Simulation summary

At the r2SCAN meta-GGA level, Sr4Fe2O7 (space group Cmce, No. 64) shows a highest spin magnetic moment among all atomic sites of 3.890 μ_B.
At the HSE06 hybrid DFT level, a 2D sheet of titanium(III) fluoride (TiF3) shows a highest spin magnetic moment among all atomic sites of 0.931 μ_B.
At the PBE+U level, PbBVO5 (space group P3_1, No. 144) shows a highest spin magnetic moment among all atomic sites of 0.000 μ_B.
According to PBE+U, Y2CoTiO6 (space group P2_1/c, No. 14) has a highest spin magnetic moment among all atomic sites of 2.630 μ_B.
According to DFT-LDA, LaBi2FeO6 (space group R3) has a highest spin magnetic moment among all atomic sites of 3.848 μ_B.
According to HSE06+D3(BJ), hexagonal gadolinium(III) oxide (space group P-3m1, No. 164) (-4.5% strain along the [1-100] axis, no transverse cell relaxation) has a highest spin magnetic moment among all atomic sites of 6.822 μ_B.
According to DFT (PBE), hexagonal close-packed nickel (ferromagnetic (11-20) sheets with alternating magnetization) has a highest spin magnetic moment among all atomic sites of 0.150 μ_B and a ΔE relative to the ferromagnetic (FM) start of 64.62 meV per Ni atom. When Ni (fcc, Fm-3m) is measured, the ordered moment is 0.6 μB (for Ni, 0 K, neutron diffraction).
At the r2SCAN meta-GGA level, Na2CoAlF7 (space group Imma) shows a highest spin magnetic moment among all atomic sites of 2.770 μ_B. When Na2CoAlF7 (phase not stated) is measured, the ordered moment is 1.9 μB (for Co, 1.6 K, neutron diffraction).
At the HSE03 level, VSn3S7Se (space group P3m1, No. 156) shows a highest spin magnetic moment among all atomic sites of 1.258 μ_B.
At the DFT (PBEsol) level, MnVO3 (space group R-3, No. 148) shows a highest spin magnetic moment among all atomic sites of 3.946 μ_B.
According to PBE+U, EuCoO2 (space group Pbam, No. 55) has a highest spin magnetic moment among all atomic sites of 6.690 μ_B.
According to PBE+U, EuRu6Ga3Ge (space group P-6m2, No. 187) has a highest spin magnetic moment among all atomic sites of 6.630 μ_B.
According to HSE06 hybrid DFT, Fe2ZrWO8 (space group Amm2) (remark: not the ground state) has a highest spin magnetic moment among all atomic sites of 3.863 μ_B.
According to PBE+U, YCuV3O8 (space group P3m1, No. 156) has a highest spin magnetic moment among all atomic sites of 1.090 μ_B.
At the HSE06 hybrid DFT level, Bi2RuAlO6 (space group C2/m, No. 12) (remark: doubtful) shows a highest spin magnetic moment among all atomic sites of 0.830 μ_B.
At the DFT (PBE) level, EuTiO3 (space group Pm-3m) (+1% uniaxial strain along [110]) shows a highest spin magnetic moment among all atomic sites of 6.497 μ_B, an elastic strain energy of 0.816 meV/atom and a uniaxial normal stress (compression negative) of 2.406 GPa.